silicon, Sb_Si–Si_i, net charge 0, electron spin 1/2, roughly Cs local symmetry / r2SCAN on HSE06 geometries / net spin on all the Sb atoms 0.40 electrons / net spin on all the Si atoms 0.60 electrons